DFT results

compound, system, theory, "d_min(W–S), q = +4 [Å]", magnitude of the W displacement from its lattice site for defect charge +4 [Å], "d_min(W–S), q = +3 [Å]", magnitude of the W displacement from its lattice site for defect charge +3 [Å], "d_min(W–S), q = +2 [Å]", magnitude of the W displacement from its lattice site for defect charge +2 [Å]
B1 PbS, substitutional tungsten on the lead site, DD-RSH-CAM, 2.38, 0.01, 2.45, 0.00, 2.48, 0.04